[DFT (r2SCAN)] Pt₄BaAs₆ in C2/c: density ρ = 10.25 g/cm³, energy relative to competing phases = -49 meV per atom, cohesive energy of the solid = 4.58 eV/atom
[DFT (r2SCAN)] TiV3 in Immm, no spin: density ρ = 5.88 g/cm³, cohesive energy of the solid = 4.61 eV/atom, N(EF) = 1.617 per eV per atom
[r2SCAN+rVV10] CrBe₇Cd₂₄Se₃₂ in P4̄3m: density ρ = 5.46 g/cm³, energy relative to competing phases = 47 meV per atom, cohesive energy of the solid = 3.05 eV/atom
[DFT (r2SCAN)] Na₂S₂O₇ in P1̄: density ρ = 2.64 g/cm³, energy relative to competing phases = -89 meV per atom, cohesive energy of the solid = 4.29 eV/atom; vs experimental value: density = 2.66 g/cm³ (298 K)